First-principles data

## monoclinic VHfS4 [No. 12], two-dimensional (2D) nanosheet, 1 monolayer
DFT (r2SCAN) results
workfunction: 6.12 eV

## W2Ni3Si [P63/mmc], (10-10) surface, 12.3 Å film
DFT (PBE) results
workfunction: 4.71 eV